First-principles data

InGaNAs (R3m, no. 160), -3% equibiaxial strain in (0001) by r²SCAN → minimum optical phonon frequency ω$_{min}$ at the Γ point (imaginary modes negative) 32.00 cm⁻¹